DFT results

HSE06@PBE predicts that Al3InP4 (space group Amm2) (ε_[100] = +1.5%, uniaxial) has a calculated minimum direct band gap of 2.252 eV. GW (G0W0@PBEsol) predicts that Li2CdGeO4 (space group C2/m) has a calculated minimum direct band gap of 3.951 eV.